Calculated properties

* uncovered (110) face of tungsten, surface W atom (bonded to 10 W, and to 3 C of the adsorbate; 0.1 Å above the adsorbate-free surface's top heavy atom) beside intact adsorbed acetylacetone (enol), at a coverage of 0.88/nm²: r2SCAN on r2SCAN+rVV10 geometries Bader charge on W in the ground state 0.33 e, Bader charge on W in the core-hole state, including the charge of the hole -0.25 e